crystal & case & theory & remark & Bader charge of the reacting Cu atom at the transition state [e] & Bader charge of the reacting Hf atom at the transition state [e] & Bader charge of the reacting I atom at the transition state [e] \\
\hline
pristine Cu(111) & reaction HfI4 → HfI3* + I* at a full inhibitor layer of 3-hexyne (bound by hexyne → C6H9* + ½ H2; 2.7 per nm²), less one molecule per cell,, supercell area of 1.48 nm² & r²SCAN+rVV10 & the inhibitors move aside, over an unknown barrier & 0.07 & 1.95 & -0.40 \\